Simulation summary

Within hybrid DFT (HSE06), thulium(III) telluride (Fddd, No. 70) is found to have a lattice thermal conductivity along a at 300 K by the Boltzmann equation in HSE06 of 2.04 W/(m K), a lattice thermal conductivity along b at 300 K by the Boltzmann equation in HSE06 of 2.31 W/(m K), a lattice thermal conductivity along c at 300 K by the Boltzmann equation in HSE06 of 2.10 W/(m K), a free path beyond which half of the heat is carried at 300 K by the Boltzmann equation in HSE06 of 68.8 nm, a mean lattice thermal conductivity with one isotope of each element at 300 K by the Boltzmann equation in HSE06 of 2.16 W/(m K) and a share of the heat-carrying phonons' scattering that is by four-phonon collisions at 300 K by the Boltzmann equation in HSE06 of 5.4 %.
Zn2GeO4 (R-3) was studied in hybrid DFT (HSE06), where its lattice thermal conductivity along a at 300 K by the Boltzmann equation in HSE06 equals 5.23 W/(m K), its lattice thermal conductivity along b at 300 K by the Boltzmann equation in HSE06 equals 5.23 W/(m K), its lattice thermal conductivity along c at 300 K by the Boltzmann equation in HSE06 equals 10.09 W/(m K), its free path beyond which half of the heat is carried at 300 K by the Boltzmann equation in HSE06 equals 65.8 nm, its mean lattice thermal conductivity with one isotope of each element at 300 K by the Boltzmann equation in HSE06 equals 6.95 W/(m K) and its share of the heat-carrying phonons' scattering that is by four-phonon collisions at 300 K by the Boltzmann equation in HSE06 equals 9.5 %.
Within hybrid DFT (HSE06), MgBeSi2P4 (I-4, No. 82) is found to have a lattice thermal conductivity along a at 300 K by the Boltzmann equation in HSE06 of 37.58 W/(m K), a lattice thermal conductivity along b at 300 K by the Boltzmann equation in HSE06 of 37.58 W/(m K), a lattice thermal conductivity along c at 300 K by the Boltzmann equation in HSE06 of 38.73 W/(m K), a free path beyond which half of the heat is carried at 300 K by the Boltzmann equation in HSE06 of 219.5 nm, a mean lattice thermal conductivity with one isotope of each element at 300 K by the Boltzmann equation in HSE06 of 39.08 W/(m K) and a share of the heat-carrying phonons' scattering that is by four-phonon collisions at 300 K by the Boltzmann equation in HSE06 of 6.1 %.
CaPbTi2O6 (Amm2) was studied in hybrid DFT (HSE06), where its lattice thermal conductivity along a at 300 K by the Boltzmann equation in HSE06 equals 4.93 W/(m K), its lattice thermal conductivity along b at 300 K by the Boltzmann equation in HSE06 equals 4.21 W/(m K), its lattice thermal conductivity along c at 300 K by the Boltzmann equation in HSE06 equals 2.68 W/(m K), its free path beyond which half of the heat is carried at 300 K by the Boltzmann equation in HSE06 equals 11.2 nm, its mean lattice thermal conductivity with one isotope of each element at 300 K by the Boltzmann equation in HSE06 equals 3.95 W/(m K) and its share of the heat-carrying phonons' scattering that is by four-phonon collisions at 300 K by the Boltzmann equation in HSE06 equals 7.2 %.